DFT results

HSE06 predicts that SrLaRh2O6 (space group Imm2, no. 44) has a calculated bandgap of 0.4 eV.
HSE06 gives Y2Rh2O7 (space group Fd-3m) a calculated bandgap of 0.8 eV.